Computed values

Calculations on C on O's site next to Ca on Hf's site in monoclinic HfO2 (P21/c) (charge 0, spin 1, on the O site with 3 Hf at a mean 2.08 Å, about C1 symmetry, nucleus: O with 3 Hf at 2.13 to 2.19 Å and 1 Ca at 2.36 Å, 2.79 Å from the atom with the most spin) with r2SCAN on HSE06 geometries yield a ¹⁷O CQ of 1.30 MHz and a net spin within the atom's Voronoi cell of 0.034 electrons.